crystal & case & method & remark & core-level In 3d5/2 binding-energy shift (relative to the substrate's own line) [eV] \\
\hline
amorphous InGaZnO4 with 6.9 OH per nm² & surface In atom (bonded to 5 O, and to O of the adsorbate; 1.2 Å below the adsorbate-free surface's top heavy atom) beside the adsorbed product of the step O-ZrCl3* + H2O → O-ZrCl2(OH)* + HCl (earlier: ZrCl4 binds at O-H and loses Cl as HCl), coverage 0.86 per nm² & HSE06 ΔSCF on r²SCAN+rVV10 geometries & its lab check passed, but had no case like this; one small patch, and a learned potential made the glass; the surface is metastable, as it has a lower form; the product may have lower forms & 0.21 \\